{"compound": "diamond(111), with one H on each top C atom", "system": "ordered monolayer of the alkene C14H28 (C-H* + R-CH=CH2 → C-CH2CH2R*, R = dodecyl), 4.56 molecules per nm², 1 per cell", "method": "r2SCAN+rVV10 on rev-vdW-DF2 geometries", "remark": "not checked against measurements", "average reaction energy per adsorbate (uncoated surface and gas as reference, negative = favourable) [eV]": -1.41}
{"compound": "monoclinic hafnia", "space_group": "P2_1/c", "system": "Y_Hf-Li_i associate, charge -1, spin 1/2, about C1 symmetry, nucleus: Hf with 7 O at 2.05 to 2.23 Å, 3.31 Å from the atom with the most spin", "method": "PBEsol on HSE06 geometries", "remark": "hardly checked against measurements for such a metal; this charge is never the stable one; the orbital term is left out, and may be large; the isotropic part lacks core polarization", "A_iso(¹⁷⁷Hf) [MHz]": 17.0, "axial part (A∥ − A_iso)/2 of the ¹⁷⁷Hf hyperfine tensor [MHz]": -1.08}
{"compound": "α-cristobalite SiO2(101) surface with 4.9 single silanol groups per nm²", "system": "band of the symmetric B-O stretch of OH bonded to B (mixed with the Si-O stretch of O bonded to B and Si; motion of the slab's own bonds; one mode per cell) at the reacting site before the step B-O-H* + Hf(NMe2)4 → B-O-Hf(NMe2)3* + HNMe2 (earlier: BCl3 binds at O-H and loses Cl as HCl, then H2O replaces the grafted group's Cl with OH, releasing HCl (twice)), lateral cell size 1.6 nm²", "method": "rev-vdW-DF2", "remark": "not checked against measurements; less sure, as it couples to atoms that were held", "absolute IR intensity A per cell (E-field perpendicular to the surface) [km/mol]": 1.7}
{"compound": "clean In0.5Ga0.5As(110) slab", "system": "O atom (bonded to 2 H, and to Ga of the surface) of intact adsorbed H2O, adsorbate coverage of 0.69 per nm²", "method": "r2SCAN on r2SCAN+rVV10 geometries", "remark": "the alloy is an ordered stand-in", "O Bader charge (ground state) [e]": -1.34, "Bader charge on core-ionised O, counting the hole's positive charge [e]": -1.09, "adsorbate Bader electron gain in the core-hole state (overstates charge transfer)": 0.36}
{"compound": "Si-O bond cleavage of SiH3-OH by aqueous OH⁻", "system": "3 additional explicit water molecules, 1 M etchant, associative mechanism", "method": "ωB97M-V/SMD//B3LYP-D4", "remark": "this method missed its lab check", "Gibbs energy change ΔG for forming the prereaction complex from the separated reactants at 25 °C [kJ/mol]": -11.3, "relative Gibbs energy of TS1 (Si-O formation, 25 °C, separated reactants taken as zero) [kJ/mol]": 39.1, "Gibbs energy of the addition intermediate at 25 °C measured from the isolated reactants [kJ/mol]": 10.4, "free energy of the second transition state (Si–O bond breaking) relative to the isolated reactants at 25 °C [kJ/mol]": 38.9, "Gibbs free energy of the product complex relative to the separated reactants at 25 °C [kJ/mol]": -14.5}
{"compound": "4H-silicon carbide", "system": "Ca_Si, 4H polytype, charge 0, spin 1, on the quasi-cubic site of Si, about Cs symmetry, nucleus: Si with 4 C at 1.87 to 1.89 Å, 4.49 Å from the atom with the most spin, mean of 2 alike", "method": "HSE06", "remark": "the isotropic part lacks core polarization", "²⁹Si HFC A_xx (principal value of smallest magnitude) [MHz]": -3.45, "median-magnitude eigenvalue of A(²⁹Si) [MHz]": -3.55, "²⁹Si HF tensor principal value A_ii (largest in magnitude) [MHz]": -6.64}
{"compound": "B out-diffusion at the Ru(10-11) surface", "system": "initial state: most stable subsurface site down to 2.15 Å, final state: most stable surface site, 1.5 B atoms nm⁻²", "method": "BEEF-vdW + harmonic transition-state theory on rescaled rev-vdW-DF2 geometries and vibrations", "remark": "not checked against measurements; a host atom moved far off its site", "log₁₀(k/s⁻¹) at 200 °C": 7.8, "log₁₀(k/s⁻¹) at 300 °C": 8.8, "log₁₀(k/s⁻¹) at 400 °C": 9.4}
{"compound": "CH3_ad on the CoAl(110) facet terminated by both Al and Co and already bearing CH2CHCH2 at a surface density of 3.3 nm⁻²", "system": "simulation cell of 0.91 nm² in the surface plane", "method": "RPBE//rev-vdW-DF2", "remark": "the same calculation in rev-vdW-DF2 missed its lab check on clean surfaces", "E_ad (negative = bound) [eV]": -1.60, "shift in adsorption energy vs. the clean surface (positive if weaker) [eV]": 0.09}
{"compound": "originally adsorbate-free Si(111) in the (2×2) adatom/rest-atom reconstruction, with 10.4 H nm⁻² added by adsorption", "system": "lateral cell area of 1.53 nm²", "method": "r2SCAN+rVV10", "remark": "a rebuilt layer, which a real surface needn't reach", "number of back bonds broken in the simulation cell": 10}
{"compound": "alpha-Al2O3", "space_group": "R-3c", "system": "Si on Al's site next to interstitial O, charge +1, C1 symmetry, local vibrational mode: the highest of 2, an asymmetric O-O-Si stretch", "method": "r2SCAN", "remark": "its lab check passed, but had no case like this", "change in harmonic wavenumber when the defect's silicon-28 atom is replaced by silicon-30 [1/cm]": -2.8, "isotopic shift in harmonic frequency when the defect's ¹⁶O is replaced by ¹⁸O [1/cm]": -36.7, "ν_harm(¹⁸O) − ν_harm(¹⁶O) for substitution of one oxygen atom 1.41 Å from the O of the defect [1/cm]": -19.9}
{"compound": "β-Si3N4(0001) (6.0 NH2/nm², 6.0 NH/nm²) after uptake of 1.3 HF/nm²", "system": "removal of one surface atom as NH3(g), lateral cell area of 1.50 nm²", "method": "RPBE//r2SCAN+rVV10", "remark": "not checked against measurements; an upper bound", "energy cost of removal at the easiest site found, with any ligands abstracted from the surface [eV]": 0.07}
{"compound": "NH-decorated O vacancy near the interface of amorphous HfO2 on a WSe2 monolayer", "system": "2.0 Å into the a-HfO2 from interface 1", "method": "HSE06+D3(BJ)", "remark": "one site in one model; shallow levels aren't counted", "lowest-energy charge state throughout the monolayer WSe2 gap [e]": 0.00}